Computed values

Crystal  Symmetry  Method  Remark  Result  lab value
InGaN$_{2}$  P3m1, #156  PBEsol on HSE06 bands with spin–orbit coupling  doubtful  hole mobility along the c axis at room temperature 33.37 cm² V⁻¹ s⁻¹  -
CaGeO3  R-3c  r2SCAN meta-GGA  -  ρ$_{calc}$ 3.700 g/cm3; average nearest-neighbor distance 1.834 Å; a 5.555 Å; cell parameter along the c axis 16.19 Å; average Ge-site bond length (3 nearest neighbors) 1.704 Å  CaGeO3 (perovskite, Pnma): density = 5.17 g/cm³